First-principles data

* monoclinic Nb₃VB₄ (Pc, #7): r2SCAN density ρ 7.125 g/cm3, mean nearest-neighbour (NN) spacing 2.115 Å, lattice parameter a 4.489 Å, lattice constant b 4.489 Å, c 8.914 Å, β (conventional cell) 104.6 deg
* orthorhombic Mn₄Co₃CuZn₈ (Fmmm, #69): PBEsol density ρ 8.296 g/cm3, mean nearest-neighbour (NN) spacing 2.544 Å, lattice parameter a 7.208 Å, lattice constant b 10.41 Å, c 10.49 Å, average distance d_avg from Co to the 12 nearest atoms 2.574 Å
* monoclinic SnPb₅SeS₅ (Pm, #6): HSE06 density ρ 7.151 g/cm3, mean nearest-neighbour (NN) spacing 2.855 Å, lattice parameter a 7.393 Å, lattice constant b 4.218 Å, c 10.38 Å, β (conventional cell) 90.36 deg
* orthorhombic La₈Au₆LiCu (Fmm2, #42): r2SCAN density ρ 8.919 g/cm3, mean nearest-neighbour (NN) spacing 3.080 Å, lattice parameter a 7.953 Å, lattice constant b 9.626 Å, c 22.99 Å, average distance d_avg from Cu to the 9 nearest atoms 3.147 Å
* monoclinic Sc₄Ni₄GaSi₃ (P2/m, #10): r2SCAN density ρ 5.531 g/cm3, mean nearest-neighbour (NN) spacing 2.561 Å, lattice parameter a 5.013 Å, lattice constant b 4.989 Å, c 6.825 Å, β (conventional cell) 90.48 deg
* TaV3Co2 (Fmm2): r2SCAN density ρ 9.498 g/cm3, mean nearest-neighbour (NN) spacing 2.439 Å, lattice parameter a 4.780 Å, lattice constant b 8.238 Å, c 8.020 Å, average distance d_avg from Ta to the 15 nearest atoms 2.830 Å
* orthorhombic Nb₂V₃Ru (Cmmm, #65): r2SCAN density ρ 8.225 g/cm3, mean nearest-neighbour (NN) spacing 2.629 Å, lattice parameter a 4.406 Å, lattice constant b 13.11 Å, c 3.073 Å, average distance d_avg from Nb to the 8 nearest atoms 2.696 Å
* monoclinic Ca₆Sc₂N₂BiSb₃ (C2, #5): r2SCAN density ρ 4.501 g/cm3, mean nearest-neighbour (NN) spacing 2.623 Å, lattice parameter a 6.547 Å, lattice constant b 16.07 Å, c 6.547 Å, β (conventional cell) 92.62 deg
* cubic Sc₄Hf₄CoIr₃Cu₄ (P4̄3m, #215): PBEsol density ρ 11.35 g/cm3, mean nearest-neighbour (NN) spacing 2.752 Å, lattice parameter a 6.391 Å, average distance d_avg from Ir to the 8 nearest atoms 2.777 Å, average distance d_avg from Co to the 8 nearest atoms 2.737 Å
* TaNb3Co12 (Im-3m): r2SCAN density ρ 10.38 g/cm3, mean nearest-neighbour (NN) spacing 2.545 Å, lattice parameter a 7.202 Å, average distance d_avg from Ta to the 12 nearest atoms 2.548 Å, average distance d_avg from Nb to the 12 nearest atoms 2.546 Å
* tetragonal MgZnGeSiAs₄ (I4̄, #82): PBEsol density ρ 4.426 g/cm3, mean nearest-neighbour (NN) spacing 2.420 Å, lattice parameter a 5.755 Å, c 11.11 Å, average distance d_avg from Zn to the 4 nearest atoms 2.474 Å, average distance d_avg from Mg to the 4 nearest atoms 2.572 Å
* monoclinic Pt₂AuCu₂Pd₃ (C2/m, #12): r2SCAN density ρ 14.64 g/cm3, mean nearest-neighbour (NN) spacing 2.726 Å, lattice parameter a 7.735 Å, lattice constant b 7.775 Å, c 5.452 Å, β (conventional cell) 134.4 deg